With TASK on r2SCAN+rVV10 geometries, we obtain for substitutionally V-doped HfS2 (P-3m1, 2.08% of Hf sites, 3.1×10²⁰ cm⁻³) (bulk layered crystal, periodic array of neutral dopants, at the undoped r2SCAN+rVV10 lattice, no spin-orbit coupling) (remark: not checked against measurements) a computed mean energy of the 2nd-lowest majority-channel V d in-gap level relative to the valence band top of 0.63 eV, a computed bottom of the second-lowest majority-spin V d level in the gap (above the valence band edge) of 0.61 eV, a computed top of the second-lowest majority-spin V d level in the gap (above the valence band edge) of 0.66 eV, an occupation of the second-lowest majority-spin V d level in the band gap of 0.0 % and a share on V of the second-lowest majority-spin V d level in the gap of 80 %.